Formula & Case & Method & Remark & Energy of the pre-reaction complex relative to the gas-phase molecule and the bare glass [eV] \\
\hline
borophosphosilicate glass with three B and two P to 14 Si (modelled as Si28B6P4O75) & reaction B-O + H2 → B-H + H-O of one molecule with one B-O bond, at one 1.35 Å bond picked as typical, with the attacked B bonded to 3 O, and the leaving O to 1 B and 1 Si at an angle of 149° to the bond & r2SCAN on r2SCAN+rVV10 geometries & not checked against measurements; the glass is a bond-switching model & -0.01 \\
Si27C18O45H54 supercell representing low-k OSG (SiCOH) with 2 terminal methyls per 3 Si & reaction Si-O + H2S → Si-SH + H-O of one molecule with one Si-O bond, site selected as typical, Si–O distance 1.62 Å, first shell of 4 O for the attacked Si and 2 Si for the leaving O, Si–O–Si = 139° & rev-vdW-DF2 on r2SCAN+rVV10 geometries & not checked against measurements; the glass is a bond-switching model & -0.35 \\
hydrogenated amorphous silicon carbonitride (a-SiCN:H, 39 at.% H, Si36N22C28H54 cell) & reaction Si-C + H2 → Si-H + H-C of one molecule with one Si-C bond, one typical site, d(Si–C) = 1.85 Å, ∠Si–C–X = 106°, 110° and 116° to this bond, attacked Si coordination 1 H + 1 N + 2 C, leaving C coordination 1 H + 3 Si & rev-vdW-DF2 on r2SCAN+rVV10 geometries & not checked against measurements; the glass is a bond-switching model & -0.11 \\
hydrogenated amorphous silicon nitride (SiN:H) with 20% H (modelled as Si44N62H26) & reaction Si-H + H2 → Si-H + H2 of one molecule with one Si-H bond, at one 1.45 Å bond picked as typical, with the attacked Si bonded to 1 H and 3 N, and the leaving H to 1 Si & r2SCAN+rVV10 & not checked against measurements; the glass is a bond-switching model & 0.51 \\
amorphous SiBCN network in which 8% of the atoms are hydrogen (simulation cell Si28B24N54C8H10) & reaction B-N + NH3 → B-NH2 + H-N of one molecule with one B-N bond, attack on B in one BN3 unit, breaking a representative 1.58 Å bond to N with 3 B and 1 Si neighbors at 103°, 106° and 136° to that bond & r2SCAN+rVV10 & not checked against measurements; the glass is a bond-switching model; other bonds change too; this glass's gap and easiest reactions may be those of defects & -0.33 \\
amorphous Zn2SiO4 & reaction Zn-O + H2O → Zn-OH + H-O of one molecule with one Zn-O bond, at one 2.07 Å bond picked as typical, with the attacked Zn bonded to 5 O, and the leaving O to 1 Si and 3 Zn at angles of 96°, 117° and 121° to the bond & r2SCAN on r2SCAN+rVV10 geometries & not checked against measurements; a learned potential made the glass; other bonds change too; the search is unsure in glasses with a metal & 0.76 \\
FSG (SiOF) with 7 at.% F (modeled as Si36F8O68) & reaction Si-F + H2O → Si-OH + HF of one molecule with one Si-F bond, for one representative 1.58 Å bond, attacked Si with Si–F 1.58 Å and Si–O 1.60, 1.60 and 1.63 Å, leaving F bonded to 1 Si & rev-vdW-DF2 on r2SCAN+rVV10 geometries & not checked against measurements; the glass is a bond-switching model & -0.42 \\
amorphous-phase SrTiO3 & reaction Ti-O + H2O → Ti-OH + H-O of one molecule with one Ti-O bond, single site chosen for a low-energy product: bond length 1.96 Å, Ti under attack bound to 5 O, departing O bound to 2 Ti and 1 Sr with angles of 103° and 121° to that bond & r2SCAN+rVV10 & not checked against measurements; a learned potential made the glass; other bonds change too; the search is unsure in glasses with a metal & -0.03 \\